Simulation summary

1. added boron atom in amorphous Al60Ti40, in one cell, at the most stable site, with nearby atoms Al 2.19, Al 2.22, Al 2.25, Al 2.32, Ti 2.35, Ti 2.41, Ti 2.44, Ti 2.64 Å away: r2SCAN (remark: a learned potential made the glass) Bader effective charge of B -3.01 e, estimated partial volume per B atom 0.3 Å^3, ΔM on B incorporation -0.72 μB, greatest distance moved by a host atom (one of the aluminum atoms) 0.47 Å
2. amorphous indium-zinc oxide (1:5 In:Zn), O atom (bonded to 1 In and 3 Zn; 3.98 Å from the defect) at interstitial H (charge -1; as H on metal; nearest metals In at 1.8 Å, Zn at 1.8 Å, Zn at 2.8 Å, Zn at 2.9 Å and Zn at 3.0 Å): r2SCAN (remark: such values missed their lab check; a learned potential made the glass; usually not the lowest form at this charge) ¹⁷O quadrupolar coupling constant C_Q -2.40 MHz, quadrupolar asymmetry parameter η_Q 0.86
3. ZrSSe (Se-Zr-S from the top) on ZrS2 in the AbC BcA stacking, stacking sequence read from the bottom up, capital letters denote anions, lattice-matched by strain: rev-vdW-DF2 (remark: not checked against measurements; sensitive to the choice of valence shells) E − E(AbC AbC) 29.09 meV per unit cell, interlayer distance between facing atomic planes 3.064 Å
4. amorphous In-Ga oxide (In:Ga = 1:1), In atom (neighbours O at 2.09, 2.11, 2.11 and 2.14 Å; H at 1.99 Å; nearest metal In at 3.14 Å; 1.99 Å from the defect) at an O vacancy holding one H (charge 0; as H on metal; the missing O was bonded to 1 In and 2 Ga; nearest metals In at 2.1 Å, Ga at 2.1 Å, Ga at 2.2 Å, Ga at 3.1 Å and In at 3.4 Å): r2SCAN (remark: a learned potential made the glass; this form is never the stable one in HSE06) site-projected s spin magnetisation (PAW sphere) 0.003 electrons, l = 1 projected spin population in the atom's PAW augmentation sphere 0.004 electrons, d-orbital spin population in the atom's PAW sphere 0.003 electrons
5. 2×1-reconstructed Si(001) with rebonded SB steps, otherwise H-terminated, reaction SiH2Cl2(g) → SiH2Cl* + Cl* (dissociative adsorption) at two neighbouring rebonded atoms at a step's foot (bare Si and bare Si), surface supercell of 4.73 nm²: transition-state theory on r²SCAN+rVV10 (remark: this method missed its lab check on barriers; a lower path may exist) lg(r/s⁻¹) per free surface site, gas → TS, 1 Torr, 400 °C 2.4, lg(r/s⁻¹) per free surface site, gas → TS, 1 Torr, 600 °C 2.2, lg(r/s⁻¹) per free surface site, gas → TS, 1 Torr, 800 °C 2.2, lg(r/s⁻¹) per free surface site, gas → TS, 1 Torr, 1000 °C 2.2, log10 k (s⁻¹) for barrier crossing from the adsorbed state, 400 °C 10.7, log10 k (s⁻¹) for barrier crossing from the adsorbed state, 600 °C 10.9
6. Ta single atom on defective free-standing 1H-MoSe2 monolayer with a four-atom vacancy (1 Mo + 3 neighbouring Se) cut from the upper side: r²SCAN+rVV10 (remark: this method missed its lab check) E_ads at the most favorable site, referenced to the isolated atom, positive for binding 9.38 eV, E_TS (through-sheet penetration, free atom = 0) -8.10 eV, relative energy of the deepest site (zero: Ta atom in its bulk) -1.07 eV, energy at the through-sheet saddle point with respect to bulk tantalum 0.20 eV, energy of the most strongly bound site measured from the adatom state on the pristine sheet -6.87 eV, energy relative to an adatom on the pristine sheet at the transition state for passing through -5.59 eV
7. InGaZnO4 in the amorphous phase, H atom (neighbours Zn at 1.78 Å (which has 3 O), In at 1.92 Å (5 O); nearest O at 2.59 and 2.71 Å) at an O vacancy holding one H (charge 0; as H on metal; the missing O was bonded to 1 In, 1 Ga and 2 Zn; nearest metals Ga at 2.0 Å, Zn at 2.2 Å, In at 2.3 Å, Zn at 2.4 Å and In at 3.5 Å): LAK on r²SCAN geometries (remark: a learned potential made the glass; it may ionize in a larger cell; this form is never the stable one in HSE06) site-projected s spin magnetisation (PAW sphere) 0.017 electrons
8. diffusion of the pair of substitutional Cu and a vacancy on Ti sites along the Σ5 (210)[001] symmetric tilt grain boundary in rock-salt TiN: RPBE (remark: not checked against measurements) migration barrier E_m, [001] direction 2.56 eV
9. Al(CH3)2Cl adsorbed on Al/Ni-terminated NiAl(110) precovered with 3.7 (Cp) per nm², 1.64 nm² cell: r²SCAN+rVV10//rev-vdW-DF2 (remark: the same calculation in rev-vdW-DF2 missed its lab check on clean surfaces) adsorption energy (negative values indicate binding) -0.81 eV
10. SiGe (F-43m) with Be on 6.25% of the Si sites (1.5×10²¹ cm⁻³), ordered alloy, periodic array of neutral dopants, at the undoped r2SCAN lattice, no spin-orbit coupling: HSE06 on r²SCAN geometries (remark: this method missed its lab check) hole optical effective mass 0.386 m0, unscreened Drude plasma energy 3.23 eV
11. amorphous In2O3, In atom (bonded to 5 O; 3.90 Å from the defect) at interstitial H (charge -1; as a hydroxyl; nearest metals In at 2.7 Å, In at 2.8 Å, In at 2.9 Å, In at 3.2 Å and In at 3.7 Å): HSE06 on r²SCAN geometries (remark: such values missed their lab check, which had only other elements; a learned potential made the glass; metals trap two of the electrons, and in HSE06 such forms are almost never as stable as charge +1) ¹¹⁵In NQCC (C_Q) 245 MHz
12. the reaction Ru(acac)2(CO)2* → Ru(acac)2(CO)* + CO* on Ru(0001) precovered with 5.7 CO per nm², 1.59 nm² cell, acac: acetylacetonate: harmonic transition-state theory on rev-vdW-DF2 (remark: this method missed its lab check on clean surfaces' barriers; may be too fast, as any rise to the separated fragments isn't counted) base-10 logarithm of the forward reaction rate constant in s⁻¹ at 200 °C 9.6, base-10 logarithm of the forward reaction rate constant in s⁻¹ at 300 °C 10.3, base-10 logarithm of the forward reaction rate constant in s⁻¹ at 400 °C 10.7
13. an O vacancy near the interface of orthorhombic HfO2(100) on amorphous SiO2, 4.5 Å into the orthorhombic HfO2 from interface 2, at a site bonded to 3 Hf: r2SCAN (remark: one site in one model; shallow levels aren't counted) stable charge q for E_F at the VBM of orthorhombic HfO2 2 e, favored charge state at E_F = E_C of orthorhombic HfO2 -2 e
14. a-InGaZnO (In:Ga:Zn = 4:1:1), In atom (bonded to 5 O; to 6 O without the defect; 2.27 Å from the defect) at an O vacancy (charge 0; the missing O was bonded to 4 In; nearest metals In at 1.9 Å, In at 2.2 Å, In at 2.3 Å, In at 2.7 Å and In at 3.9 Å): r2SCAN (remark: such values missed their lab check, which had only other elements; a learned potential made the glass) ¹¹⁵In NQCC (C_Q) 338 MHz, quadrupolar asymmetry parameter η_Q 0.28
15. aqueous conversion of [Mn(NO3)2(H2O)4] (pentagonal bipyramidal, sextet, ligand bound by 3 O) to [Mn(NO3)2(H2O)2] (octahedral, sextet, ligand bound by 4 O), balanced by liquid water; ligand, in any protonation state: nitrate: LC-ωPBE-D3(BJ)/SMD//B3LYP-D4 with no outer waters (remark: not checked against measurements) standard Gibbs energy change at 25 °C 0.5 kJ mol⁻¹
16. bare Cu(111) surface, Ru atom (bonded to 8 C, and to Cu of the surface) of intact adsorbed RuCpEt(CO)2, adsorbed at a surface density of 1.14 × 10¹⁴ per cm²: r²SCAN ΔSCF on r²SCAN+rVV10 geometries (remark: not checked against measurements; less sure for a transition metal in a compound) core-level Ru 3d5/2 binding-energy shift (relative to Ru bonded to 8 C in gaseous RuCpEt(CO)2, after adding the adsorbate-free surface's work function) -1.69 eV, initial-state part of the Ru 3d5/2 shift (relative to Ru bonded to 8 C in gaseous RuCpEt(CO)2, after adding the adsorbate-free surface's work function) 1.12 eV, final-state (screening) part of the Ru 3d5/2 shift (relative to Ru bonded to 8 C in gaseous RuCpEt(CO)2, after adding the adsorbate-free surface's work function) -2.81 eV